Calculated properties

## Al<sub>4</sub>Co (Cmmm)
r²SCAN results
shear modulus: 75 GPa
Young's modulus: 185 GPa